Crystal, Space group, Case, Theory, Nearest Br–Ni separation [angstrom], Nearest Br–Si separation [angstrom], off-centre distance of bromine from the closest ideal silicon site (vacated) [angstrom]
NiSi, Pnma, "Br trapped at a vacancy of Si, Br next to 6 Ni and 2 Si", DFT-r2SCAN, 2.32, 2.87, 0.16